Computed values

Within r2SCAN+rVV10, polar orthorhombic (Pca21) ZrO2 with Sr on 3.12% of the cation sites and compensating vacancies on 1.56% of the O sites ((111) layer strained biaxially by 0%, random alloy modelled by a single Zr31SrO63 SQS, no domain walls, long axis as 1 and polarization direction as 3, fluorite taken as the nonpolar reference) is found to have a clamped-ion piezoelectric stress constant e33 of 0.61 C m⁻², an internal-strain term of e33 of -2.22 C m⁻² and a clamped-ion elastic constant C33 of 411 GPa.
wurtzite AlN with Sc on 8.33% of the cation sites ((0001) film at +2% biaxial strain, one quasi-random Al44Sc4N48 cell, single domain) was studied in r2SCAN+rVV10, where its clamped-ion piezoelectric stress constant e33 equals -0.35 C m⁻², its internal-strain term of e33 equals 2.57 C m⁻² and its clamped-ion elastic constant C33 equals 406 GPa.